Task: estimate the HSE06@PBE result for monoclinic GeSiN₂O (space group Cm).
Answer: computed widest gap near the Fermi level 4.791 eV and computed gap between filled and empty levels 4.791 eV

Task: estimate the PBE0 result for a neutral helium interstitial (Heᵢ) in periclase (MgO) (32-atom supercell).
Answer: computed widest gap near the Fermi level 7.611 eV and computed gap between filled and empty levels 7.611 eV
In the lab, undoped MgO (Fm-3m) shows a band gap of 7.67 eV (ground-state structure, not zinc-blende).

Task: estimate the RPBE result for the neutral gold vacancy (VAu) in hexagonal AuYO₂ (space group P6₃/mmc) ((0001)-oriented, in-plane biaxial strain of -1.5%, supercell size 32 atoms).
Answer: computed widest gap near the Fermi level 3.001 eV and computed gap between filled and empty levels 0.000 eV

Task: estimate the GGA-PBEsol result for a bismuth-on-cadmium substitution (BiCd) (site 1 of 3) in trigonal Zn₂Cd₃BeS₆ (space group P3m1) (1 in every 9 substituted) (remark: doubtful: the moment doesn't fit the electron count, so bands are partly filled on this k-mesh).
Answer: computed widest gap near the Fermi level 1.412 eV and computed gap between filled and empty levels 0.000 eV

Q: What does PBE+D3(BJ) give for trigonal Sn₂S₃Se (space group P3m1)?
A: The computed widest gap near the Fermi level is 0.606 eV and the computed gap between filled and empty levels is 0.606 eV.

Task: estimate the GGA-PBE result for the neutral nitrogen self-interstitial (Nᵢ) in w-BN (36-atom supercell).
Answer: computed widest gap near the Fermi level 3.327 eV and computed gap between filled and empty levels 0.000 eV
When undoped BN (phase not stated) is measured, the band gap is 5.8 eV (298 K).

Q: What does GGA-PBE give for a germanium-on-boron substitution (GeB) in calcite LuBO₃ (space group R3̄c) (1 in every 6 substituted)?
A: The computed widest gap near the Fermi level is 2.252 eV and the computed gap between filled and empty levels is 0.468 eV.

Q: What does revPBE+D3 give for orthorhombic AlCuAsBr (space group I2₁2₁2₁) (with -1.6% equibiaxial strain parallel to (001) in the ordered crystal's frame) (remark: doubtful: it relaxed to a cell whose proportions differ from the given one's by over 8%)?
A: The computed widest gap near the Fermi level is 1.120 eV and the computed gap between filled and empty levels is 1.120 eV.

Q: What does r2SCAN+rVV10 give for a phosphorus-on-selenium substitution (PSe) (site 2 of 4) in monoclinic ZrHf₃Se₈ (space group P2/m) (1 in every 16 substituted)?
A: The computed widest gap near the Fermi level is 0.555 eV and the computed gap between filled and empty levels is 0.000 eV.

Task: estimate the GGA-PBEsol result for a neutral O vacancy (next to 1 Au, 1 Cr and 1 V) in AuCrV2O7 (space group C2) (33-atom cell).
Answer: computed widest gap near the Fermi level 0.531 eV and computed gap between filled and empty levels 0.531 eV

Q: What does r2SCAN0 give for rhombohedral AlScY₂N₄ (space group R3̄m)?
A: The computed widest gap near the Fermi level is 2.255 eV and the computed gap between filled and empty levels is 2.255 eV.

Q: What does optB86b-vdW give for Sc3GaAl2N6 (space group P1)?
A: The computed widest gap near the Fermi level is 2.617 eV and the computed gap between filled and empty levels is 2.617 eV.

Task: estimate the PBE+D3(BJ) result for a gallium-on-indium substitution (GaIn) in rhombohedral AlInZnS₄ (space group R3m) (1 in every 4 substituted) (remark: doubtful).
Answer: computed widest gap near the Fermi level 1.279 eV

Task: estimate the HSE06+D3(BJ) result for LiBr (space group P63/mmc).
Answer: computed widest gap near the Fermi level 6.134 eV and computed gap between filled and empty levels 6.134 eV
Experimentally, LiBr (NaCl structure, Fm-3m) has a band gap of 7.6 eV.

Q: What does GGA-PBE give for an arsenic-on-selenium substitution (AsSe) (site 3 of 3) in a sheet of Ga₂In₂Se₃Te (16.7% As doping) (remark: doubtful: the moment doesn't fit the electron count, so bands are partly filled on this k-mesh)?
A: The computed widest gap near the Fermi level is 1.255 eV and the computed gap between filled and empty levels is 0.000 eV.

Q: What does HSE give for a neutral S vacancy (next to 4 Cd and 2 Pb) in PbCd4S5 (space group C2/m) (30-atom cell)?
A: The computed widest gap near the Fermi level is 0.612 eV and the computed gap between filled and empty levels is 0.612 eV.